Computed values

[HSE12s] RbCsHCl (R3m, No. 160), (11-20)-oriented surface, 9.1 Å thick film: theoretical Eg = 3.46 eV
[rVV10] VSb3Se8 (R-3m, No. 166), two-dimensional crystal, 2-layer: theoretical Eg = 0.00 eV
[HSEsol] Ta2Zr3C5 (C2/m, No. 12), (100)-oriented surface, 4.7 Å thick film: theoretical Eg = 0.00 eV
[HSE06] YSc2ZrSb2 (I4mm), (100) surface, 4.2 Å film: theoretical Eg = 0.00 eV
[r2SCAN] Sn3Pd5Cu3 (Cm, No. 8): theoretical Eg = 0.00 eV
[PBEsol] ScZr2Bi (Cmcm), (110) surface, 8.3 Å film: theoretical Eg = 0.00 eV
[HSE06] W3Ta2 (R-3m, No. 166): theoretical Eg = 0.00 eV
[r2SCAN] Li8O2BrCl3 (Amm2, No. 38): theoretical Eg = 5.82 eV
[HSEsol] Nb2HfB4 (Immm, No. 71): theoretical Eg = 0.00 eV
[HSE06] AlCo3Rh3Ta (Amm2, No. 38): theoretical Eg = 0.00 eV
[r2SCAN] Ti8Si2CN3 (Cm, No. 8): theoretical Eg = 0.00 eV
[mBEEF] HfCoAl2, (001) film, about 13 Å thick (on the ordered crystal's own axes), with Sn for the outermost Al: theoretical Eg = 0.00 eV
[HSE03] MgNi3F8 (R-3m), sheet, 2 layers: theoretical Eg = 5.83 eV
[HSEsol] TiHf2Mg3N6 (C2/m, No. 12): theoretical Eg = 1.72 eV
[HISS] ZnNiY2O6 (R-3, No. 148), (11-20)-oriented surface, 5.4 Å thick film: theoretical Eg = 2.60 eV
[PBEsol] CdTlAg8Sc10 (I4/mmm, No. 139): theoretical Eg = 0.00 eV
[HISS] SnAu4GeSb2 (Imma, No. 74): theoretical Eg = 0.00 eV
[TM] Au2LaCa2 (P4/mbm, No. 127): theoretical Eg = 0.00 eV
[HSE06] SrLi4As2 (R-3m, No. 166): theoretical Eg = 1.47 eV
[HSEsol+SOC] ZrY2P3 (I4/mmm, No. 139), (100)-oriented surface, 5.8 Å thick film: theoretical Eg = 0.00 eV
[optB88-vdW] GaRhTa4 (I422, No. 97): theoretical Eg = 0.00 eV
[r2SCAN] Al2GaIn3N4P2 (C2, No. 5): theoretical Eg = 0.00 eV
[HSE06] Mn2TiO6 (P-31m, No. 162), (10-10)-oriented surface, 8.3 Å thick film (remark: not the ground state): theoretical Eg = 1.51 eV
[PBEsol] Zr2Se (Cmcm): theoretical Eg = 0.00 eV